Simulation summary

PBE run on CoP (Pnma), (100) surface, 10.0 Å film finished: average DOS within approximately ±0.2 eV of the Fermi level = 0.577 states/eV per atom
r2SCAN run on Li4NI (R-3m), Ni substituting for Li (4-fold site), 25% Ni finished: net spin magnetic moment per cell = 1 μB, maximum spin magnetic moment on a single atom = 0.822 μB
rVV10 run on HfO2 (P4_2/nmc) (remark: doubtful: it includes the strain energy of another functional's geometry) finished: ΔE_f = -3.74 eV atom⁻¹ [observed: HfO2 (monoclinic, P21/c): formation enthalpy = -1113 kJ/mol (298 K)]
PBEsol run on Zn5HgSeTe5 (P3m1), Cu(Zn) (site 2 of 5), 1 in 15 finished: substitutional energy = 1.03 eV